First-principles data

## NiAlNO in P4/nmm, No. 129
DFT (LDA) results
N(E) within ~0.2 eV of EF: 0.514 states/eV per atom

## NbPt4Pd2, (110) film, about 11 Å thick (on the ordered crystal's own axes)
hybrid DFT (HSE06) results
N(E) within ~0.2 eV of EF: 0.436 states/eV per atom

## (10-10)-oriented Au₂In₆Sn surface in P-3m1, No. 164, film thickness 16.1 Å
DFT (r2SCAN) results
remark: doubtful
N(E) within ~0.2 eV of EF: 0.321 states/eV per atom

## MnPSe₄ in C2/m, No. 12, two-dimensional (2D) nanosheet, 2 layers thick
r2SCAN+rVV10 results
N(E) within ~0.2 eV of EF: 0.280 states/eV per atom
degree of spin polarisation around EF: -5.47 %
highest spin moment of any atom: 3.102 μB